## Ca4SiI2Br2 (P-42m)
LDA results
remark: doubtful: the gap is so narrow that the bands may be inverted
orientationally averaged effective hole mass (harmonic average): 0.477 mₑ

## LiTi2S4 (Fd-3m)
PBE results
lattice parameter a: 10.16 Å
density ρ: 2.923 g/cm³
mean NN distance: 2.377 Å
average bond length from Li to its 4 closest atoms: 2.344 Å